{"compound": "wurtzite AlN", "space_group": "P63mc", "system": "Ga on Al's site next to Zn on Al's site, charge -1, atom: Zn with 4 N at 2.01 to 2.03 Å, part of the defect", "method": "DFT (r2SCAN)", "Zn Bader charge q (ground state) [e]": 1.08}
{"compound": "MgO", "space_group": "Fm-3m", "system": "Al on Mg's site next to interstitial H, charge +1, spin 1/2, about Cs symmetry, nucleus: O with 1 H at 1.97 Å and 6 Mg at 2.06 to 2.18 Å, 1.97 Å from the atom with the most spin", "method": "r2SCAN on HSE06 geometries", "remark": "this charge is never the stable one; in a test radical the isotropic part was over 25% off the all-electron value", "¹⁷O A_iso [MHz]": -72.2, "¹⁷O anisotropic HFCC A_aniso (A∥ = A_iso + 2A_aniso) [MHz]": -16.9}